K3TaTe3S (R3m, #160) by r²SCAN+rVV10 -> energy of formation -1.1 eV/atom
NiPt2 (Pnma, #62) by DFT (r2SCAN) -> energy of formation -0.1 eV/atom
CeMgCu2 (P63/mmc) by DFT (r2SCAN) -> energy of formation -0.1 eV/atom
Sc2Zn5In (Cmcm) by DFT (r2SCAN) -> energy of formation -0.3 eV/atom
Na3Sb(BO3)(PO4) (P21/m, #11) by DFT (r2SCAN) -> energy of formation -2.2 eV/atom
NbMo4Cr (P4/mmm) by DFT (r2SCAN) -> energy of formation 0.0 eV/atom
TaSBr (F-43m, #216) by DFT (r2SCAN) -> energy of formation -1.1 eV/atom
YPd3Al2 (P6/mmm, #191) by DFT (r2SCAN) -> energy of formation -0.9 eV/atom
LaPd12 (I4/mmm, #139) by DFT (r2SCAN) -> energy of formation -0.2 eV/atom
Mg8Ag2Au (C2/m) by DFT (r2SCAN) -> energy of formation -0.2 eV/atom
NiPtSn (P21/m, #11) by DFT (r2SCAN) -> energy of formation -0.3 eV/atom
Cs2RbNpBr6 (P21/c, #14) by r²SCAN+U -> energy of formation -2.0 eV/atom
Sr2MnV2O8(OH) (P21) by r²SCAN+U -> energy of formation -2.6 eV/atom
C14H26CoO6 (P-1, #2) by r²SCAN+rVV10 -> energy of formation -0.4 eV/atom
ZrIr2Zn (Fm-3m, #225) by DFT (r2SCAN) -> energy of formation -0.7 eV/atom
Sr2CaSi6 (P6/mmm, #191) by DFT (r2SCAN) -> energy of formation -0.3 eV/atom
Yb6NpO12 (R-3, #148) by r²SCAN+U -> energy of formation -3.5 eV/atom
CoRh3Ir12 (P4/mmm, #123) by DFT (r2SCAN) -> energy of formation 0.0 eV/atom
Y2CoAl (P4/mmm, #123) by DFT (r2SCAN) -> energy of formation -0.3 eV/atom
BaSr2Sn6 (P6/mmm, #191) by DFT (r2SCAN) -> energy of formation -0.5 eV/atom
Pb2Hf3S8 (C2/m) by r²SCAN+rVV10 -> energy of formation -1.4 eV/atom
ordered Ba0.8Sr0.2Au (P4/mmm, #123) by DFT (r2SCAN) -> energy of formation -0.8 eV/atom
HfZrTiNi3PdAs4 (Pm) by DFT (r2SCAN) -> energy of formation -0.8 eV/atom
LiFeF5 (C2/c) by r²SCAN+U -> energy of formation -2.4 eV/atom
BiSnSe (P3m1, #156) by r²SCAN+rVV10 -> energy of formation -0.3 eV/atom
LaAu3Zn4 (P4/mmm) by DFT (r2SCAN) -> energy of formation -0.5 eV/atom
C12H11NO7 (P-1, #2) by r²SCAN+rVV10 -> energy of formation -0.3 eV/atom
Ba7Cu3H17 (P31c, #159) by DFT (r2SCAN) -> energy of formation -0.5 eV/atom
La17Al4Si9N33 (F-43m, #216) by DFT (r2SCAN) -> energy of formation -1.6 eV/atom
Y2Au2Al3 (C2/m) by DFT (r2SCAN) -> energy of formation -0.8 eV/atom
Y6SiTe3S2 (C2/m, #12) by r²SCAN+rVV10 -> energy of formation -1.8 eV/atom
Pd8AuAs2 (C2/m) by DFT (r2SCAN) -> energy of formation -0.3 eV/atom